HfPd4Sn3 in R-3m
functional: PET-OMAD-S (machine-learned potential)
remark: without LO-TO splitting
highest-frequency Γ mode without LO–TO splitting: 170 cm^-1

Ta6Pt7 in R-3m
functional: PBEsol
remark: without LO-TO splitting
highest-frequency Γ mode without LO–TO splitting: 282 cm^-1

Mg2RhAl in P63/mmc
functional: HSE06
remark: without LO-TO splitting
highest-frequency Γ mode without LO–TO splitting: 344 cm^-1

C7H13Cl2N in P212121
functional: HSE06+D3(BJ)
remark: without LO-TO splitting
highest-frequency Γ mode without LO–TO splitting: 3168 cm^-1

V5RuSi2 in P-4m2
functional: PBEsol
remark: without LO-TO splitting
highest-frequency Γ mode without LO–TO splitting: 389 cm^-1

C2N4O4S3 in C2/c, at 1.5 gigapascals
functional: PET-OMAD-S+D3(BJ) (machine-learned potential)
remark: without LO-TO splitting
highest-frequency Γ mode without LO–TO splitting: 1552 cm^-1

MnFe2PtPd2 in C2/m
functional: PET-OMat-S (machine-learned potential)
remark: without LO-TO splitting
highest-frequency Γ mode without LO–TO splitting: 226 cm^-1

Rb2BaSiSe4 in I-42m
functional: PBEsol
remark: without LO-TO splitting
highest-frequency Γ mode without LO–TO splitting: 399 cm^-1

LiBa4TaNb2O12 in I4/mmm
functional: MACE-MPA-0 (machine-learned potential)
remark: without LO-TO splitting
highest-frequency Γ mode without LO–TO splitting: 741 cm^-1

Y2Zn2Tl in P4/mbm
functional: PBEsol
remark: without LO-TO splitting
highest-frequency Γ mode without LO–TO splitting: 217 cm^-1

Ag2Au5 in R-3m
functional: PET-OMat-S (machine-learned potential)
remark: without LO-TO splitting
highest-frequency Γ mode without LO–TO splitting: 151 cm^-1

LaTeSe2O in P4/nmm
functional: MACE-MPA-0 (machine-learned potential)
remark: without LO-TO splitting
highest-frequency Γ mode without LO–TO splitting: 414 cm^-1